DFT results

graphite (C) [P63/mmc], +1% biaxial strain in the (0001) plane by optB88-vdW -> energy relative to the unstrained structure 6.341 meV per atom, average in-plane stress (tensile positive) 11.29 GPa
orthorhombic In2Al2PBi3 [Pmm2], -2.4% biaxial strain in the (010) plane by MACE-MPA-0 (machine-learned potential) -> energy relative to the unstrained structure 7.498 meV per atom, average in-plane stress (tensile positive) -1.558 GPa
tetragonal Cd2SSe [P-4m2], +3% biaxial strain in the (001) plane by DFT-PBEsol -> energy relative to the unstrained structure 6.032 meV per atom, average in-plane stress (tensile positive) 1.251 GPa
tetragonal Ag2HgI4, +2.4% biaxial strain in the (001) plane by DFT-PBE -> energy relative to the unstrained structure 2.082 meV per atom, average in-plane stress (tensile positive) 0.323 GPa
cubic Co3O4, +3% biaxial strain in the (001) plane by CHGNet 0.3.0 (machine-learned potential) -> energy relative to the unstrained structure 5.479 meV per atom, average in-plane stress (tensile positive) 2.697 GPa
ceria (CeO2), +4.5% uniaxial strain along [111] by DFT-r2SCAN -> energy relative to the unstrained structure 11.14 meV per atom, uniaxial stress (tension positive) 5.967 GPa
orthorhombic MoAg [Cmmm], +1.6% biaxial strain in the (001) plane, other dimensions held by PET-OMat-S (machine-learned potential) -> energy relative to the unstrained structure 9.808 meV per atom, average in-plane stress (tensile positive) 5.738 GPa
tetragonal GeS2 [P4_2/nmc], -3% biaxial strain in the (001) plane by PET-MAD-S 1.6+D3(BJ) (machine-learned potential) -> energy relative to the unstrained structure 16.86 meV per atom, average in-plane stress (tensile positive) -4.197 GPa
Ti2CrN3 [Immm], +1.6% biaxial strain in the (001) plane, other dimensions held by DFT-PBEsol (remark: doubtful) -> energy relative to the unstrained structure 8.795 meV per atom
NaLaTi2O6 [I-42m], +3% shear strain between [110] and [001] by DFT-PBEsol -> energy relative to the unstrained structure 2.908 meV per atom, σ_shear 2.822 GPa
Al3InN4 [Pm-3m], -1% uniaxial strain along [110] by PET-OMat-S (machine-learned potential) -> energy relative to the unstrained structure 1.250 meV per atom, uniaxial stress (tension positive) -4.079 GPa
orthorhombic In3PAs2 [Pmm2], +1% biaxial strain in the (001) plane by DFT-r2SCAN -> energy relative to the unstrained structure 1.409 meV per atom, average in-plane stress (tensile positive) 0.809 GPa
orthorhombic FeCoNi [Imm2], +1% biaxial strain in the (001) plane by MEAM (force field) -> energy relative to the unstrained structure 2.176 meV per atom, average in-plane stress (tensile positive) 3.039 GPa
rock-salt InN [Fm-3m], +1.5% shear strain between [110] and [001] by DFT (LDA) -> energy relative to the unstrained structure 1.115 meV per atom, σ_shear 1.938 GPa
trigonal CdZnSSe [P3m1], +0.5% biaxial strain in the (0001) plane by Stillinger-Weber (force field) -> energy relative to the unstrained structure 0.506 meV per atom, average in-plane stress (tensile positive) 0.689 GPa
rock-salt LaAs [Fm-3m], +0.5% uniaxial strain along [111] by PET-OMAD-S (machine-learned potential) -> energy relative to the unstrained structure -0.022 meV per atom, uniaxial stress (tension positive) 0.019 GPa
wurtzite CdS [P63mc], +1.6% biaxial strain in the (0001) plane by SevenNet-0 (machine-learned potential) -> energy relative to the unstrained structure 3.240 meV per atom, average in-plane stress (tensile positive) 1.207 GPa
wurtzite AlAs, -1.5% biaxial strain in the (0001) plane by MACE-MPA-0+D3(BJ) (machine-learned potential) -> energy relative to the unstrained structure 5.404 meV per atom, average in-plane stress (tensile positive) -2.543 GPa
Ge3Si3N8 [C2], +2.4% biaxial strain in the (010) plane, other dimensions held by DFT-PBE -> energy relative to the unstrained structure 17.49 meV per atom, average in-plane stress (tensile positive) 10.69 GPa
orthorhombic W2Co2CuAl3 [Pmmm], -1.5% biaxial strain in the (100) plane by EAM (force field) (remark: doubtful: it relaxed to a cell whose proportions differ from the given one's by over 8%) -> energy relative to the unstrained structure 2.231 meV per atom, average in-plane stress (tensile positive) -1.654 GPa
monoclinic Mg5ZnS6 [C2/m], -2% uniaxial strain along [100] by DFT-PBEsol -> energy relative to the unstrained structure 3.004 meV per atom, uniaxial stress (tension positive) -2.757 GPa
Hg2Zn4Se3Te3 [P3m1], +6.75% shear strain between [11-20] and [0001] by DFT-r2SCAN -> energy relative to the unstrained structure 6.669 meV per atom, σ_shear 1.143 GPa
2H-SiC [P63mc], +2% biaxial strain in the (11-20) plane by MACE-MPA-0 (machine-learned potential) -> energy relative to the unstrained structure 13.64 meV per atom, average in-plane stress (tensile positive) 10.04 GPa
monoclinic NbW3Se5Te3 [Cm], +1% biaxial strain in the (100) plane by PBE+D3(BJ) -> energy relative to the unstrained structure 2.310 meV per atom, average in-plane stress (tensile positive) 1.795 GPa